{"compound": "silver copper platinum oxide Ag2CuPtO4", "space_group": "P2/m, #10", "system": "at a temperature of 300 K", "method": "r2SCAN meta-GGA", "cubic forces at classical thermal displacements percent of harmonic": 15, "four phonon percent of heat carrying phonons scattering": 27, "tunnelling percent of conductivity": 6}